Compound & Case & Method & Remark & Result \\
\hline
pre-reactive complex for gas-phase ligand exchange between IrF6 and Ga(CH3)3 to form Ir(CH3)F5 and Ga(CH3)2F & S = 3/2 & PBE0-D3(BJ)//ωB97X-D3(BJ) & not checked against measurements; strong spin-orbit coupling is left out & enthalpy at 298 K relative to the separated reactants -144.2 kJ/mol \\
amorphous In-Ga-O with In:Ga = 1:2 & O atom (bonded to 3 Ga; 3.18 Å from the defect) at interstitial H (charge -1; as H on metal; nearest metals Ga at 1.5 Å, Ga at 2.5 Å, Ga at 3.0 Å, Ga at 3.1 Å and Ga at 3.3 Å) & HSE06 on r2SCAN geometries & such values missed their lab check; a learned potential made the glass; usually not the lowest form at this charge & quadrupole coupling C_Q of ¹⁷O 5.78 MHz \\
germanium & substitutional iron dopant (FeGe), at the measured lattice, charge -2, spin 2, about D2d symmetry, nucleus: Ge with 4 Ge at 2.43 to 2.46 Å, 4.01 Å from the atom with the most spin, mean of 4 alike & PBEsol on HSE06 geometries & another electronic state than HSE06's & net spin on the atom (in its Voronoi cell) 0.029 electrons \\
amorphous In-Ga-Zn oxide (In:Ga:Zn = 2:1:2) & O atom (bonded to 1 In, 1 Ga and 1 Zn; to 2 In, 1 Ga and 1 Zn without the defect; 3.19 Å from the defect) at an O vacancy (charge +2; the missing O was bonded to 2 In and 1 Zn; nearest metals In at 2.2 Å, In at 2.3 Å, Zn at 2.5 Å, Zn at 2.9 Å and Ga at 3.5 Å) & HSE06 on r2SCAN geometries & such values missed their lab check; a learned potential made the glass & quadrupole coupling C_Q of ¹⁷O 4.59 MHz \\
reaction 3 Mo(C6H6)2(g) + SiHCl3(g) + H2(g) → Mo3Si(s) + 6 C6H6(g) + 3 HCl(g) & - & r2SCAN+rVV10//rev-vdW-DF2 & this method missed its lab check, putting depositions too far uphill & electronic reaction energy -3.38 eV; reaction free energy with each gas at 1 bar (200 °C) -6.33 eV; reaction free energy with each gas at 1 bar (300 °C) -6.94 eV; reaction free energy with each gas at 1 bar (400 °C) -7.55 eV \\
aluminum nitride & substitutional strontium impurity at the aluminum site (SrAl), charge +1, spin 1, about Cs symmetry, nucleus: Al with 4 N at 1.85 to 1.94 Å, 1.94 Å from the atom with the most spin, mean of 2 alike & PBEsol on HSE06 geometries & the isotropic part lacks core polarization & isotropic ²⁷Al hyperfine coupling a -6.86 MHz; axial ²⁷Al hyperfine coupling b (A∥ = a + 2b) 0.28 MHz \\
subsurface B migration toward the (100) surface of Mo & 1.3 B/nm², most stable site at 2.15–4.3 Å depth → most stable site at depth ≤ 2.15 Å & rev-vdW-DF2 & not checked against measurements; not the effective barrier, as the route passes a lower minimum that would trap the atom & energy of the saddle point relative to the starting site (without zero-point energy) 1.33 eV \\
α-cristobalite SiO2(101) with 4.9 single silanols per nm² & band of the O-H stretch of weakly hydrogen-bonded OH bonded to Si (the 3rd highest in wavenumber of 3 such; one mode per cell) at the reacting site after the step O-H* + HfCp2Cl2 → O-Hf(C5H5)2Cl* + HCl, 1.6 nm² cell & rev-vdW-DF2 & the product may have lower forms & mean length of the stretching bonds 0.979 Å \\